Computed values

At the HSE level, Al3P2Sb (space group No. 115) shows a calculated smallest direct gap of 1.273 eV.